DFT results

formula, space group, case, functional, calculated smallest direct gap [eV]
Sn2Ga4TeS, I-4, -, OFR2, 0.193
YLaCN2O2, P3m1, -, GGA-PBEsol, 3.857
Sr2GeSiN4, I-4, on the lattice of Ca2GeSiN4, TASK, 5.223
GeSi7, Cmm2, -, revM06, 2.002